Formula; Space group; Case; Method; Remark; E_surf [J/m²]
Ti2ZnGe3(010); Amm2; 7.3 Å thick layer; AM05; doubtful: it includes the strain energy of another functional's geometry; 2.16
CaScPt2Al(100); I-4m2; 10.4 Å thick layer; r2SCAN meta-GGA; -; 1.19
K2NiO2(110); I4/mmm; 8.3 Å thick layer; LDA+U; -; 0.35
LuVO3(001); Pnma; 7.7 Å thick layer; CHGNet 0.3.0 (machine-learned potential); -; 1.02
Ag2HgGeSeTe3(010); Cm; 8.9 Å thick layer; DFT (PBEsol); -; 0.32
MgYNiCu(110); F-43m; 6.9 Å thick layer; r2SCAN+rVV10; -; 1.32
HfPdAgAl; F-43m; (110) surface, 13.6 Å film; MS-PBEl; -; 1.47
Sr3MgIn2(110); P4/mmm; 11.5 Å thick layer; r2SCAN meta-GGA; -; 0.55